First-principles data

RPBE predicts that majindeite (Mo3Mg2O8) (remark: doubtful: it includes the strain energy of another functional's geometry) has an energy of formation of -2.06 eV/atom. PBE+D3(BJ) gives a sheet of Bi4S3Se3 (C2/m) (1 layer) an energy of formation of -0.36 eV/atom. PBEsol predicts that Ti2LiNaO4 (#12) (remark: doubtful: it includes the strain energy of another functional's geometry) has an energy of formation of -2.77 eV/atom. SevenNet-0 (machine-learned potential) gives Al2Ga3NP4 (#160) an energy of formation of -0.43 eV/atom.